First-principles data

| Compound | Symmetry | Functional | Compression modulus [GPa] |
|---|---|---|---|
| Ru2PtNi | P-6m2 | PET-OMAD-S (machine-learned potential) | 285 |